- wurtzite GaN in P6_3mc, substitutional Si on the Ga site paired with substitutional Mn on the Ga site, charge 0, spin 5/2, about Cs symmetry, nucleus: Mn with 4 N at 2.07 to 2.13 Å, part of the defect and with the most spin: r2SCAN on HSE06 geometries (remark: not checked against measurements) nuclear quadrupole coupling constant of ⁵⁵Mn 18.5 MHz